Calculated properties

When titanium incorporated on the hafnium sublattice in CHfNZr (space group P4/mmm) (substitution level 1/8) is calculated with PBE, the D(E) averaged from about 0.4 eV below to about 0.4 eV above E<sub>F</sub> is 0.243 states/eV per atom.
We ran PBE on nitrogen incorporated on the carbon sublattice (next to 6 V) in CMnSV (space group P3m1) (dopant: N, 25%) and found that its D(E) averaged from about 0.4 eV below to about 0.4 eV above E<sub>F</sub> is 0.684 states/eV per atom, its spin polarization ratio near the Fermi energy is 0.85 %, its total spin moment per cell is 7.964 μB and its largest atomic spin magnetic moment is 2.298 μB.
When platinum incorporated on the palladium sublattice in ThCr2Si2-type As<sub>2</sub>BaPd<sub>2</sub> (substitution level 1/10) is calculated with PBEsol, the D(E) averaged from about 0.4 eV below to about 0.4 eV above E<sub>F</sub> is 0.483 states/eV per atom.
When TaWMo2P4 (space group Amm2) is calculated with PBE, the D(E) averaged from about 0.4 eV below to about 0.4 eV above E<sub>F</sub> is 0.451 states/eV per atom.
We ran PBEsol on ordered PtAl<sub>0.25</sub>Ga<sub>1.75</sub> (space group P-43m) (remark: doubtful) and found that its D(E) averaged from about 0.4 eV below to about 0.4 eV above E<sub>F</sub> is 0.341 states/eV per atom.
When α-OSn (space group P4/nmm) is calculated with PBE+D3(BJ), the D(E) averaged from about 0.4 eV below to about 0.4 eV above E<sub>F</sub> is 0.042 states/eV per atom.
When a neutral native tellurium interstitial in Te<sub>2</sub>Zr (space group P-3m1) (27-atom simulation cell) is calculated with r2SCAN, the D(E) averaged from about 0.4 eV below to about 0.4 eV above E<sub>F</sub> is 0.421 states/eV per atom.
When HfO<sub>8</sub>Ti<sub>2</sub>W (space group Pm) is calculated with LDA, the D(E) averaged from about 0.4 eV below to about 0.4 eV above E<sub>F</sub> is 0.140 states/eV per atom.